Simulation summary

Crystal, Space group, System, Functional, Remark, Result
MgO, "Fm-3m, #225", (111) coherent twin boundary with a cation twin plane, LDA on r2SCAN geometries, not checked against measurements, fault energy per unit area 1072 mJ/m²
silylation channel of the gas-phase SiH2I2 + SiH4 reaction leading to SiH3SiHI2 + H2, -, -, CCSD(T)//ωB97X-D3(BJ), "not checked against measurements; its basis overbinds saddles with such heavy atoms, so the barrier is probably too low", enthalpy of the singlet transition state relative to the separated reactants at 298 K 276.2 kJ mol⁻¹